DFT results

gas-phase dissociative ionization e⁻ + InMe(SiH3) → In(SiH3)⁺ + CH3 + 2 e⁻ by r2SCAN-D4//ωB97X-D3(BJ) (remark: not checked against measurements) → thermochemical threshold E$_{th}$(0 K) 8.32 eV
a-TiO$_2$ with an OH site density of 4.1 sites/nm², reaction Ru(tmm)(CO)3 → Ru(tmm)(CO)2* + CO (Ru(tmm)(CO)3 = tricarbonyl(trimethylenemethane)ruthenium) at a full inhibitor layer of ethanol (bound by EtOH + OH* → C2H5O* + H2O; 4.1 per nm²), slab cell with a surface area of 1.46 nm² by optB88-vdW//r2SCAN+rVV10 (remark: not checked against measurements; one patch of a glass that a learned potential made) → apparent barrier (transition state vs. separated reactants) 1.14 eV, energy barrier with respect to the adsorbed state 1.99 eV, shift of the transition-state energy by the inhibitor, inhibited less uninhibited surface, each at its best site 0.42 eV, energy of the adsorbed products relative to the separated reactants 0.46 eV, energy of the separated products relative to the separated reactants 0.70 eV
an extra Ru atom in amorphous GeSe2, charge +2, mean over cells' lowest sites by DFT-r2SCAN (remark: this method missed its lab check; a learned potential made the glass; the guest binds to a flaw of the glass in some cells) → d$_{NN}$ of Ru 2.35 Å
OH/NH-covered β-Si$_3$N$_4$(0001), with 6.0 OH nm⁻² and 6.0 NH nm⁻², ethanol adsorbed, slab cell with a surface area of 1.50 nm² by HSE06-D3(BJ)//r2SCAN+rVV10 (remark: not checked against measurements; the slab has a lower form) → molecular E$_{ads}$, negative for exothermic adsorption -0.74 eV
acac adsorbed on Al/Rh-terminated RhAl(110), acac: acetylacetonate by rev-vdW-DF2 (remark: this method missed its lab check) → E$_{form}$ (ref. CH$_4$(g), H$_2$O(g), H$_2$(g)) 4.00 eV
aqueous-phase scission of the silicon–oxygen bond in Si(OH)$_2$F-OSiH$_3$ (a molecular model for SiO$_2$) by H$_2$SO$_4$, extra explicit H2O: 3, etchant: 1 mol/L, preassociated, mechanism: associative by r2SCAN-D4/SMD//B3LYP-D4 (remark: this method missed its lab check) → Gibbs free energy of activation ΔG‡ at 25 °C for the greatest climb from the reactants or any previously reached minimum 67.2 kJ mol⁻¹, log10(k$_{Eyring}$/s⁻¹) per bond at 25 °C with 1 mol/L pre-associated etchant 1.0
a-SiO$_2$ with an OH site density of 4.1 sites/nm², Mo(CO)6 adsorbed on a full inhibitor layer of (dimethylamino)trimethylsilane (bound by SiMe3(NMe2) + H* → SiC3H9* + C2H7N; 2.8 per nm²), less one molecule per cell,, slab cell with a surface area of 1.45 nm² by rev-vdW-DF2//r2SCAN+rVV10 (remark: not checked against measurements; one patch of a glass that a learned potential made; the slab has a lower form) → molecular E$_{ads}$, negative for exothermic adsorption -0.50 eV
gas-phase ion-pair formation e⁻ + Zn(NHMe) → Zn⁺ + NHMe⁻ + e⁻ by r2SCAN-D4//ωB97X-D3(BJ) (remark: not checked against measurements) → thermochemical threshold E$_{th}$(0 K) 9.90 eV
one Li atom on free-standing monolayer 1T-PtS2 with one S vacancy in the upper face by HSE06+rVV10 on r2SCAN+rVV10 geometries (remark: the same calculation in r2SCAN+rVV10 missed its lab check) → E$_{bind}$ at the most favourable binding site, free-atom reference, positive when bound 3.05 eV, transition-state energy relative to the isolated atom, for passage through the sheet -1.18 eV, lowest-energy-site energy with respect to an adatom on the pristine monolayer -0.95 eV, relative energy of the pass-through transition state (zero: adatom on pristine sheet) 0.92 eV
dimerized Si(100)-(2×1) surface saturated with one H atom per dimer atom, reaction PH2(tBu) → PH(tBu)* + H* (opening one of the surface's Si-Si bonds; PH2(tBu) = (tert-butyl)phosphine), surface cell area 1.18 nm², p = 10 Pa by transition-state theory on optB88-vdW//r2SCAN+rVV10 (remark: r2SCAN+rVV10 missed its lab check on sticking probabilities; the product can fall back, so it assumes a further step that takes 1 s) → log10 of the site-normalised net rate (s⁻¹) at 150 °C, parallel reactions not considered -8.4, log10 of the site-normalised net rate (s⁻¹) at 250 °C, parallel reactions not considered -7.3, log10 of the site-normalised net rate (s⁻¹) at 350 °C, parallel reactions not considered -8.1, log10 of the site-normalised net rate (s⁻¹) at 450 °C, parallel reactions not considered -8.7
hexagonal TaN in P$\bar{6}$m2, self-supporting film (orientation (0001), thickness 0.72 nm), 5 atomic layers thick, Ta-terminated top and bottom, top side covered with 6.7 ordered N adatoms per nm², current in the [11$\bar{2}$0] direction at 300 K by RPBE on rescaled r2SCAN geometries (remark: not checked against measurements) → G$_{ball}$/W (ΔE$_F$ = -0.2 eV) 7.76 G₀/nm, G$_{ball}$/W (ΔE$_F$ = -0.1 eV) 7.67 G₀/nm, G$_{ball}$/W (ΔE$_F$ = +0.1 eV) 6.65 G₀/nm, G$_{ball}$/W (ΔE$_F$ = +0.2 eV) 6.45 G₀/nm
peroxide O-O dimer (self-trapped holes, defect charge +2) in amorphous In-Ga-O (1:1 In:Ga), on atoms up to a few Å from a valence-band-edge O atom initially bound to Ga at 1.88 Å and to In at 2.06 and 2.08 Å by DD-PBE0 (remark: a learned potential made the glass; not checked against measurements, and a related check on crystals missed; a single hole may be bound too weakly; one site in one model) → correlation energy U including structural relaxation -0.10 eV